Computed values

| Compound | System | Functional | Remark | Result |
|---|---|---|---|---|
| amorphous Al–Zr–O (31.7 at.% Al, 6.9 at.% Zr and 61.4 at.% O) | - | r2SCAN+rVV10 | a learned potential made the glass | harmonic heat capacity at 100 K 0.198 J/(g K); harmonic heat capacity at 150 K 0.348 J/(g K); harmonic heat capacity at 200 K 0.480 J/(g K); harmonic heat capacity at 250 K 0.588 J/(g K); harmonic heat capacity at 300 K 0.671 J/(g K); harmonic heat capacity at 400 K 0.785 J/(g K) |
| amorphous Zn63Ga26In11 oxide | - | r2SCAN+rVV10 | a learned potential made the glass | ρ 5.660 g cm⁻³; elastic modulus (E) 93.761 GPa; mean coordination of the cations 4.354; average nearest-neighbor bond length 1.976 angstrom; ΔE_form -1.711 eV per atom |
| amorphous TaNiWB (atomic ratio Ta:Ni:W:B = 38:26:14:22) | - | r2SCAN | a learned potential made the glass; this method failed its lab check | thermal conductivity at 600 K 8.90 W/m·K |
| amorphous In64Zn36 oxide | - | r2SCAN+rVV10 | a learned potential made the glass | electronic dielectric constant 4.57; relative permittivity ε_r (static) 15.4 |
| amorphous Zr–Ti–O (21.3 at.% Zr, 12 at.% Ti and 66.7 at.% O) | - | r2SCAN+rVV10 | a learned potential made the glass | minimum thermal conductivity at 300 K (Cahill-Pohl model) 1.1 W/m·K; high-temperature amorphous limit of thermal conductivity (Cahill–Pohl) 1.4 W/m·K; longitudinal sound velocity 6.23 km/s; shear wave speed 3.28 km/s |
| amorphous Zn–In–O (25.2 at.% Zn, 19.8 at.% In and 55 at.% O) | - | r2SCAN+rVV10 | a learned potential made the glass; this method failed its lab check; its conductivities tend to be low | harmonic Allen-Feldman heat conductivity at 300 K 0.778 W/m·K; 300 K thermal diffusivity 0.298 mm²/s |
| amorphous Al2O3 | bromine interstitial, site-to-site average | HSE06 | this method missed its lab check; a learned potential made the glass | vertical charge transition level above the VBM, charge +1 to 0 5.25 eV; unrelaxed charge transition level, energy below E_CBM, +1 → 0 in the +1 geometry 0.22 eV; vertical charge transition level above the VBM, charge 0 to -1 3.61 eV; unrelaxed charge transition level, energy below E_CBM, 0 → -1 in the 0 geometry 1.86 eV |
| amorphous Ta2O5 | bromine substituting for oxygen, site-to-site average | HSE06 | this method missed its lab check; a learned potential made the glass | vertical charge transition level above the VBM, charge 0 to +1 3.36 eV; unrelaxed charge transition level, energy below E_CBM, 0 → +1 in the 0 geometry 1.53 eV |